B2 FeRh in Pm-3m, (110) surface / r²SCAN / E_surf 2.10 J m⁻²
Hf₂VRu₃ in P-3m1, #164, (0001) face / r²SCAN / E_surf 2.42 J m⁻²
ZnMnGeO₄ in Pnma, #62, (121) face / r²SCAN+U / E_surf 1.10 J m⁻²
lithia (Li₂O) in P-6, #174, (10-10) face / r²SCAN / E_surf 0.70 J m⁻²
Mn₄Rh₂IrGa in I-4m2, #119, (114) face / r²SCAN / E_surf 1.69 J m⁻²
Tm4B3C4 in P-1, (110) surface / r²SCAN / E_surf 1.29 J m⁻²
VCoRuSi in P4/nmm, #129, (101) face / r²SCAN / E_surf 2.63 J m⁻²
NiRuTaO6 in Cmmm, (010) surface / r²SCAN+U / E_surf 0.96 J m⁻²
Co₃Rh in Fm-3m, #225, (211) face / r²SCAN (remark: perhaps lowered by a distortion) / E_surf 2.42 J m⁻²
La₂Mn₂ThP₂O₄ in I4/mmm, #139, (107) face / r²SCAN (remark: perhaps lowered by a distortion) / E_surf 1.67 J m⁻²
Mn₂FeRu in I4/mmm, #139, (001) face / r²SCAN / E_surf 2.35 J m⁻²
(NH₄)₂KSiF₇ in P2₁2₁2₁, #19, (011) face / r²SCAN (remark: perhaps lowered by a distortion) / E_surf 0.27 J m⁻²